Calculated properties

DFT-HSE06 predicts that NiIn (Cmmm) (P = 9 GPa) has an average DOS within approximately ±0.4 eV of the Fermi level of 0.289 states/eV per atom. DFT-PBEsol predicts that Pb₂Hg₂ZnTe₅ (I4̄m2) has a harmonic mean of the directional hole effective masses of 0.380 m0.